formula	system	functional	remark	result
fluorinated β-Ga2O3(010) bearing 2.9 terminal and 8.7 bridging F per square nanometre	surface Ga atom (bonded to 3 F and 3 O; 1.5 Å below the adsorbate-free surface's top heavy atom) beside reacted HfCl4 (split into Cl3Hf (on F and Ga) and Cl (on Ga)), surface coverage 0.73 nm⁻²	PBEsol ΔSCF on r2SCAN+rVV10 geometries	its lab check passed, but had no case like this; the surface is metastable, as it has a lower form; other products may be lower	core-level Ga 2p3/2 binding-energy shift (relative to the substrate's own line) -0.22 eV
hydroxylated anatase TiO2(001), with 4.7 terminal OH per nm²	Ga atom (bonded to 3 C, and to O of the surface) of intact adsorbed GaMe3, coverage 0.78 per nm²	PBEsol ΔSCF on r2SCAN+rVV10 geometries	not checked against measurements; the real surface's full reconstruction is left out	core-level Ga 2p3/2 binding-energy shift (relative to Ga bonded to 3 C in gaseous GaMe3) -1.65 eV
NH2/H-terminated GaN(10-10) (one NH2 on each top-layer Ga, one H on each top-layer N)	Ga atom (in CH5GaN; bonded to N and C, and to 2 N of the surface) of the adsorbed product of the step N-GaMe2* + NH3 → N-GaMe(NH2)* + CH4 (earlier: GaMe3 binds at N-H and loses Me as CH4), surface coverage 1.01 nm⁻²	PBEsol ΔSCF on r2SCAN+rVV10 geometries	not checked against measurements; the product may have lower forms	core-level Ga 2p3/2 binding-energy shift (relative to Ga bonded to 3 C in gaseous GaMe3) -2.15 eV
(2×1)-reconstructed Ge(100) surface with each dimer atom capped by one H	Ga atom (in C2H6Ga; bonded to 2 C, and to Ge of the surface) of reacted GaMe3 (split into C2H6Ga (on Ge) and CH3 (on Ge)), surface coverage 0.78 nm⁻²	HSE06 ΔSCF on r2SCAN+rVV10 geometries	not checked against measurements; other products may be lower	core-level Ga 2p3/2 binding-energy shift (relative to Ga bonded to 3 C in gaseous GaMe3) -1.23 eV